Simulation summary

[r²SCAN-D4/SMD//B3LYP-D4 with 12 explicit outer waters] aqueous half-reaction [Fe(CN)5(H2O)]²⁻ + e⁻ ⇌ [Fe(CN)5(H2O)]³⁻, ligand, in any protonation state: cyanide (remark: the method's mean absolute error on like measurements is 0.30 V; a species may have a lower form): standard reduction potential vs SHE = 0.44 V